| Crystal | System | Method | Result |
|---|---|---|---|
| the second transition state in the aqueous cleavage of the Si-H bond of SiH(NH2)2-H (a cluster model of hydrogen-rich nitride or polysilazane) by OH⁻ | 3 further explicit waters, etchant at 1 mol/L, associative path; at this point: Si-H breaks | ωB97M-V/SMD//B3LYP-D4 | Si-H Wiberg bond order (bond to the leaving group) 0.18; IAO atomic charge at the Si centre 1.47 e; partial charge on the leaving hydrogen from intrinsic atomic orbital analysis -0.57 e |
| the first transition state in the aqueous oxidation of the Si-H bond of SiH2(SiH3)-H (a cluster model of silicon) by H2O2 with HF | 3 further explicit waters, etchant at 1 mol/L, its parts already together, multistep oxidation; at this point: Si-F forms and 2 H transfers | ωB97M-V/SMD//B3LYP-D4 | Si-H Wiberg bond order (bond to the leaving group) 0.93; IAO atomic charge at the Si centre 0.55 e; partial charge on the leaving hydrogen from intrinsic atomic orbital analysis -0.16 e; WBI(Si–F, forming) 0.15 |